Simulation summary

dissociation of adsorbed HI into adsorbed H and I on Mo(110) with 3.6 preadsorbed PF₃ per nm², A = 1.12 nm² by rev-vdW-DF2 (remark: the saddle is mainly another motion than the bond's breaking) => I-H distance in the transition state (breaking bond) 1.71 Å, magnitude of the transition state's imaginary frequency (rigid slab) 134 cm-1, net Bader charge on the adsorbate in the transition state 0.05 e, zero-point correction to the forward barrier -0.03 eV